HSE06 on r2SCAN geometries predicts that an extra Na atom in amorphous Na2Si2O5 (charge +1, Fermi level at mid-gap, mean over cells' lowest sites) (remark: not checked against measurements; a learned potential made the glass) has a solution energy (against a free Na atom) of -2.54 eV.

ωB97M-V//ωB97X-D3(BJ) predicts that dissociative electron ionisation of an isolated SeOBr molecule into SeO⁺, atomic bromine and 2 outgoing electrons (remark: not checked against measurements) has a thermochemical threshold energy at 0 K of 11.69 eV.

rev-vdW-DF2 predicts that interstitial O in the subsurface of Al/Ir-terminated IrAl(110) (adsorbate density 5.9 O nm⁻² (3/cell), lowest-energy position of the weakest-bound atom for depths from 2.15 to 4.3 Å, remaining adsorbates on the surface) (remark: this method missed its lab check on pure metals; a whole plane shifted sideways, so it may depend on the slab's size) has an energy relative to O on the surface of 3.61 eV.

LAK on r2SCAN geometries predicts that an O atom (neighbours Zn at 1.91 Å (which has 4 O), In at 2.07 Å (5 O), In at 2.07 Å (6 O); 2.41 Å from the defect) at interstitial H (charge 0; as H on metal; nearest metals Zn at 1.7 Å, Zn at 1.7 Å, Ga at 2.8 Å, In at 3.1 Å and In at 3.2 Å) in melt-quenched amorphous InGaZnO4 (quench rate 3 K/ps) (remark: a learned potential made the glass; the structure isn't a minimum in HSE06; this form is never the stable one in HSE06) has a net s spin on the atom (in its PAW sphere) of 0.005 electrons and a net p spin on the atom (in its PAW sphere) of 0.156 electrons.

r2SCAN+rVV10 gives a short-circuited RhAl(001)/Al0.67Sc0.33N(0001)/RhAl(001) capacitor with a wurtzite film and Al-terminated electrodes (8 cation planes thick, ordered alloy with zigzag chains of the rarer cation, CsCl-type RhAl strained to fit the film, abrupt single-domain model, at the interface that the polarization points away from) (remark: not checked against measurements; the electrode is strained by up to 5.3%) a distance from the film's outermost cations to the electrode's first plane of 2.48 Å, a buckling of the electrode's first plane of 0.47 Å, a Bader charge of the nearer half of the electrode of 6.83 e/nm², a mean Bader charge of the film's outermost N of -2.28 e and a greatest height of the film's N beyond its outermost cations of 0.66 Å.

RPBE//r2SCAN+rVV10 gives the removal of one surface atom as MoH2(g) on H-covered Mo(110) at a coverage of 28.6 H atoms/nm², starting from the clean surface (0.84 nm^2 surface supercell) (remark: not checked against measurements; a rebuilt layer, which a real surface needn't reach; an upper bound) a removal energy (at the easiest site found, with any ligands taken from the surface) of 4.89 eV.

PBE0-D3(BJ) predicts that the gas-phase reaction GeH3(hmds) → GeH3 + hmds (hmds: bis(trimethylsilyl)amido) has a Ge-N distance to the leaving ligand in the reactant of 1.846 Å, a total Wiberg-Mayer bond order to the leaving ligand of 0.87, a relaxed force constant of the bond that breaks of 324 N/m, a Bader charge on the leaving ligand in the reactant of -0.54 e and an electronic dissociation energy to unrelaxed fragments of 381 kJ/mol.

ωB97M-V//PBE0-D3(BJ) predicts that the gas-phase reaction Hf(CH3O)(MeCp)2(CH3) → Hf(CH3O)(MeCp)2 + CH3 (remark: not checked against measurements) has a reaction enthalpy at 298 K of 280.3 kJ/mol.

r2SCAN-D4//ωB97X-D3(BJ) predicts that the gas-phase dissociative electron attachment e⁻ + AlMe3(OMe2) → AlMe2(OMe2)⁻ (as loosely held pieces) + CH3 (remark: not checked against measurements) has a thermochemical threshold energy at 0 K of 3.19 eV.

scalar-relativistic r2SCAN predicts that the isolated neutral Ni–Bi diatomic system (lowest electronic state found, interaction energy divided by the bare nuclear Coulomb repulsion) (remark: not checked against measurements; lacks spin-orbit coupling, which matters here) has a screening function (1 Å apart) of 0.00587, a screening function (1.1 Å apart) of 0.00405, a screening function (1.2 Å apart) of 0.00278, a screening function (1.3 Å apart) of 0.00189, a screening function (1.4 Å apart) of 0.00128 and a screening function (1.5 Å apart) of 0.000848.

transition-state theory on rev-vdW-DF2//r2SCAN+rVV10 gives the reaction MeSH → CH3S* + H* (by C-H scission; MeSH = methanethiol) on bare Ru(0001) surface (1.01 nm² slab cell, gas phase at 10 Pa) (remark: this method missed its lab check on sticking probabilities; with estimated vibrations) a log10 of the rate constant of the reaction from the adsorbed state in s⁻¹ (250 °C) of 7.5.

rev-vdW-DF2 predicts that atomic H adlayer on Co(0001) (cell cross-section 0.85 nm^2) (remark: not checked against measurements) has a mean formation energy per adsorbate (1.2 per nm², against H2(g)) of -0.55 eV, a mean formation energy per adsorbate (4.7 per nm², against H2(g)) of -0.54 eV, a mean formation energy per adsorbate (7.1 per nm², against H2(g)) of -0.54 eV, a mean formation energy per adsorbate (9.4 per nm², against H2(g)) of -0.53 eV, a mean formation energy per adsorbate (11.8 per nm², against H2(g)) of -0.51 eV and a mean formation energy per adsorbate (14.1 per nm², against H2(g)) of -0.49 eV.

HSE06 predicts that C at the Pb position in macedonite (PbTiO3) (remark: this charge state isn't settled) has a distance from the C atom to its nearest neighbour, O (charge +2) of 1.27 Å, a displacement of the C atom from the lattice site (charge +2) of 1.53 Å, a distance from the C atom to its nearest neighbour, O (charge -2) of 1.25 Å and a displacement of the C atom from the lattice site (charge -2) of 2.47 Å.

transition-state theory on optB88-vdW//r2SCAN+rVV10 predicts that the reaction O-H* + HfCp(NMe2)3 → O-Hf(C5H5)(NMe2)2* + HNMe2 (HfCp(NMe2)3 = (cyclopentadienyl)tris(dimethylamido)hafnium) at a full inhibitor layer of (dimethylamino)trimethylsilane (bound by SiMe3(NMe2) + H* → SiC3H9* + C2H7N; 2.5 per nm²), less one molecule per cell, on amorphous HfO2 surface bearing 6.7 OH groups per nm² (1.19 nm² slab cell, gas phase at 10 Pa) (remark: not checked against measurements; one patch of a glass that a learned potential made; with estimated vibrations) has a log10 of the net rate per site in s⁻¹, ignoring competing reactions (150 °C) of -0.7, a log10 of the net rate per site in s⁻¹, ignoring competing reactions (250 °C) of -1.5 and a log10 of the net rate per site in s⁻¹, ignoring competing reactions (350 °C) of -2.4.

r2SCAN gives GaAs (space group F-43m) (in biaxial tension in (100), equal strains in the plane, free along its normal) a strain normal to the plane (at 12% biaxial strain) of -11.4 %, a strain normal to the plane (at 14% biaxial strain) of -13.7 %, a strain normal to the plane (at 16% biaxial strain) of -16.3 %, a strain normal to the plane (at 18% biaxial strain) of -19.3 %, a strain normal to the plane (at 20% biaxial strain) of -22.8 % and a strain normal to the plane (at 21.1% biaxial strain) of -25.0 %.

HSE06+rVV10 on r2SCAN+rVV10 geometries predicts that single Sb atom on free-standing ML 1T-HfS2 with a top-bottom S vacancy pair at the shortest possible separation (remark: not checked against measurements; may not be converged; leaving the opening costs more) has a barrier to pass through the sheet from where it lands of 2.49 eV.

ωB97M-V//ωB97X-D3(BJ) predicts that the gas-phase dissociation IrClBr2 → IrClBr + Br (remark: not checked against measurements) has a bond dissociation energy at 0 K of 1.81 eV.

PBEsol on HSE06 geometries gives Sn on Si's site next to a vacancy of Si in diamond cubic Si (space group Fd-3m) (charge -1, spin 1/2, about C2h symmetry, nucleus: Si with 4 Si at 2.36 to 2.38 Å, 6.69 Å from the atom with the most spin, mean of 2 alike) (remark: sensitive to the k-mesh) a net spin on the atom (in its Voronoi cell) of -0.002 electrons.

HSE06 predicts that ordered Mg0.75Hg0.25 (space group P63/mmc) (cell and coordinates from the r²SCAN meta-GGA) has a mean Fermi velocity of 9.22 ×10⁵ m/s.

HSE06 on r2SCAN+rVV10 geometries predicts that O-site N at the (011) head-to-tail 90° domain boundary in ferroelectric Pca21 HfO2 (a twin that exchanges b and c, by the operation (a,c,b), charge -1, defect at (0.25, 0.75, 0.25) of the non-polar parent's cell, O site 3-fold in one domain and 4-fold in the other, one defect per 74 Å² of wall, wall moving with oxygen staying in its cation tetrahedron) (remark: not checked against measurements) has a barrier for the same area of wall without the defect of 0.060 eV.

PBEsol gives Y-doped wurtzite GaN with Y on 33.3% of cation sites (zero stress, one Ga32Y16N48 SQS supercell, coherent switching path through the planar layered-hexagonal structure) (remark: the same calculation in r2SCAN+rVV10 missed its lab check; real films switch at far lower fields) an intrinsic coercive field from the path's steepest slope (forward) of 20.8 MV/cm and an intrinsic coercive field from the path's steepest slope (backward) of 21.2 MV/cm.

ωB97M-V//ωB97X-D3(BJ) predicts that gaseous CoBr(CO) (name: bromo(carbonyl)cobalt) has a Co 3d share of the orbital emptied by vertical ionization of 47 %, a Br 4p share of the orbital emptied by vertical ionization of 41 %, a C 2p share of the orbital emptied by vertical ionization of 5 %, a O 2p share of the orbital emptied by vertical ionization of 4 % and a root-mean-square radius of the orbital emptied by vertical ionization of 1.8 Å.

r2SCAN predicts that interstitial H near the interface of SiO2 with the polar 4H-SiC faces, (0001) and (000-1) (1.1 Å into the amorphous SiO2 from interface 2, the C face, (000-1), of 4H-SiC against SiO2, bonded to 1 O at charge +1, bonded to 1 O at charge -1) (remark: one site in one model; shallow levels aren't counted; probably a metastable form; the H stays a proton, with its electrons on the stack's own atoms; its depth differs with its charge) has a stable charge with the Fermi level at the VBM of 4H-SiC of 1 e and a stable charge with the Fermi level at the CBM of 4H-SiC of -1 e.

transition-state theory on rev-vdW-DF2//r2SCAN+rVV10 predicts that the reaction PH3(g) → PH2* + H* (dissociative adsorption) at the two atoms of one dimer (bare Si and bare Si) on clean Si(001)-2x1, one As in the nearest non-bonded like site of the top layer (periodic surface cell, 2.36 nm²) (remark: r2SCAN+rVV10 missed its lab check on barriers; the adsorbed state is at another site) has a log10 of the rate constant of crossing the barrier in s⁻¹ (from the adsorbed state, 400 °C) of 7.6, a log10 of the rate constant of crossing the barrier in s⁻¹ (from the adsorbed state, 600 °C) of 8.7, a log10 of the rate constant of crossing the barrier in s⁻¹ (from the adsorbed state, 800 °C) of 9.4 and a log10 of the rate constant of crossing the barrier in s⁻¹ (from the adsorbed state, 1000 °C) of 9.9.

r2SCAN predicts that the bcc Mo(110) / about 7 Å of melt-quenched MoO2 / bcc Mo(110) junction (the lowest in energy of 3 small samples, listed from the bottom up, close-packed rows parallel) (remark: a learned potential made the glass; the film has reacted with the leads) has a mean Bader charge of the interlayer's O atoms of -1.12 e and a mean Bader charge of the interlayer's Mo atoms of 1.64 e.

transition-state theory on rev-vdW-DF2//r2SCAN+rVV10 predicts that the reaction Ru(EtCp)(dmpd) → Ru(EtCp)* + dmpd* (Ru(EtCp)(dmpd) = (2,4-dimethylpentadienyl)(ethylcyclopentadienyl)ruthenium) at a full inhibitor layer of acetic acid (bound by AcOH → C2H3O2* + ½ H2; 5.6 per nm²), less one molecule per cell, on clean TiN (100) facet (1.78 nm² slab cell, gas phase at 10 Pa) (remark: not checked against measurements; from a constrained structure, not a true saddle; with estimated vibrations) has a Arrhenius activation energy of the reaction from the adsorbed state (250 °C) of 3.33 eV, a log10 of the rate constant of the reaction from the adsorbed state in s⁻¹ (250 °C) of -18.5 and a log10 of the reaction probability per collision (250 °C) of -28.8.

B2GP-PLYP-D3(BJ)//ωB97X-D3(BJ) gives gaseous Te(tBu)⁺ (triplet, cation of: (tert-butyl)tellurium) (remark: the singlet is spin-contaminated, so the true gap is probably about twice this) an electronic energy of the singlet relative to the triplet of 0.38 eV.

ωB97M-V/SMD//B3LYP-D4 predicts that the first transition state in the aqueous cleavage of the Si-O bond of Si(OSiH3)2(OH)-OSiH3 (a cluster model of SiO2) by H2O2 (keeping its O-O bond) (3 further explicit waters, etchant at 1 mol/L, associative path; at this point: Si-O forms and H transfer) has a Si-O Wiberg bond order (bond to the leaving group) of 0.57, an intrinsic atomic orbital charge on the central Si of 1.86 e, an intrinsic atomic orbital charge on the leaving O of -1.02 e and a Si-O Wiberg bond order (forming bond) of 0.39.

RPBE//rev-vdW-DF2 predicts that the reaction (CH3)3CNH2* → (CH3)3CNH* + H* on Si-terminated tetragonal MoSi2(112) (remark: not checked against measurements) has a reaction energy (each species adsorbed separately) of -0.40 eV.

r2SCAN-D4/SMD//B3LYP-D4 gives neutral Si–N hydrolysis of Si(NH2)(OH)2-N(SiH3)2 (Si3N4 cluster model) in water (microsolvated by 3 additional waters, in pure water, associative channel) (remark: this method missed its lab check; ωB97M-V's Si-N barriers are far below those from measured etch rates) a Gibbs energy barrier at 25 °C (largest rise from the reactants or any minimum reached first) of 44.9 kJ/mol and a log10 of the Eyring rate per bond in s⁻¹ (25 °C, in pure water) of 4.9.

r2SCAN-D4//ωB97X-D3(BJ) gives I atom loss from gaseous GaClI2 to form GaClI (remark: not checked against measurements) a bond dissociation energy at 0 K of 2.79 eV.

ωB97M-V//ωB97X-D3(BJ) predicts that gaseous TaI2 (name: tantalum diiodide) (remark: the doublet is spin-contaminated, so the true gap may differ much; a ground state's spin is unsure) has an electronic energy of the doublet relative to the quartet of 0.05 eV.